Simulation summary

With r2SCAN, we obtain for a (311)-oriented surface of CaGe(PO4)2 (C2/c, No. 15) (outermost layer O, subsurface a half-occupied layer of O and O) a shift of the outer O atoms toward the vacuum, relative to the slab midplane of 0.00 angstrom.

With r2SCAN with HSE06 band edges, we obtain for a gold vacancy (VAu) in AgAuF4 (I4/mcm, No. 140) (remark: further charges may be stable) a (+/0) thermodynamic transition level above the valence band edge of 0.26 eV, a (+/0) thermodynamic transition level below the conduction band edge of 2.41 eV, a (0/−) thermodynamic transition level above the valence band edge of 1.42 eV, a (0/−) thermodynamic transition level below the conduction band edge of 1.25 eV, a (−/2−) thermodynamic transition level above the valence band edge of 2.05 eV and a (−/2−) thermodynamic transition level below the conduction band edge of 0.61 eV.

Calculations on Se on As's site in Ca4As3 (Pbam) (site 8i at 0.16 0.18 0.23) with r2SCAN+rVV10 with HSE06 band edges (remark: further charges may be stable) yield a number of unpaired electrons (q = +1) of 0.00 and a number of unpaired electrons (q = 0) of 1.

Calculations on a (101)-oriented surface of FePdTeO6 (P42nm, No. 102) (outermost layer O, subsurface Pd, from the bulk band edges) with HSE06 yield an ionization potential of 6.51 eV.

With r2SCAN with HSE06 band edges, we obtain for a tin interstitial (Sn_i) in chalcopyrite BeSnP2 a number of unpaired electrons (q = +3) of 1, a number of unpaired electrons (q = +2) of 0.00 and a number of unpaired electrons (q = 0) of 0.00.

With r2SCAN with HSE06 band edges, we obtain for potassium replacing barium (KBa) in barylite-1O (BaBe2Si2O7) (remark: further charges may be stable) a zero-phonon transition energy for electron capture by the q = 0 defect of 6.01 eV, a relaxation energy for electron capture in charge state 0 of 1.36 eV, a mean phonon energy Eph for capture of an electron by the 0 charge state of 89 meV, a lower-bound estimate of the Huang–Rhys parameter S for electron trapping in charge state 0 of 15.3, a classical energy barrier to non-radiative electron capture by the defect in charge state 0 of 3.97 eV and a free-to-bound emission peak (radiative electron capture, initial q = 0) of 4.65 eV.

With PBE0, we obtain for Zr on Sc's site next to a vacancy of O in cubic Sc2O3 (Ia-3) an Eb for Zr_Sc^• + V_O^•• ⇌ (Zr_Sc-V_O)^••• (energy cost of separating the pair) of -0.86 eV, an Eb for Zr_Sc^• + V_O^• ⇌ (Zr_Sc-V_O)^•• (energy cost of separating the pair) of -0.43 eV, an Eb for Zr_Sc^• + V_O^× ⇌ (Zr_Sc-V_O)^• (energy cost of separating the pair) of 0.11 eV, an Eb for Zr_Sc^× + V_O^× ⇌ (Zr_Sc-V_O)^× (energy cost of separating the pair) of 0.47 eV, an Eb for Zr_Sc′ + V_O^× ⇌ (Zr_Sc-V_O)′ (energy cost of separating the pair) of 0.38 eV and an Eb for Zr_Sc′ + V_O′ ⇌ (Zr_Sc-V_O)′′ (energy cost of separating the pair) of 0.25 eV.

Calculations on a (100)-oriented surface of perovskite NdTiO3 (outermost layer 2 O, subsurface Nd) with r2SCAN+U yield a shift of the outer O atoms toward the vacuum, relative to the slab midplane of -0.22 angstrom.

With HSE06, we obtain for a (101)-oriented surface of ordered Mg0.5Cd0.5GeAs2 (I-4, No. 82) (outermost layer a half-occupied layer of As, subsurface Mg, from the bulk band edges) an ionization potential of 4.85 eV.

With r2SCAN+rVV10 with HSE06 band edges, we obtain for a tellurium antisite on the zinc site (TeZn) in Zn3BeTe4 (P-43m, No. 215) a (−/2−) thermodynamic transition level above the valence band edge of 1.49 eV and a (−/2−) thermodynamic transition level below the conduction band edge of 1.29 eV.

Calculations on a (110)-oriented surface of Y4TaN5 (I4, No. 79) (outermost layer N, subsurface Y) with r2SCAN yield a WF of 2.01 eV.

Calculations on the (001) surface of Er2Mg2Ru (I4/mmm) (ending in Mg over Mg and, on the other side, ending in Er over Ru) with r2SCAN yield an average surface energy of 0.81 J/m^2 and a mean direction-averaged surface stress (tensile positive) of 0.8 N/m.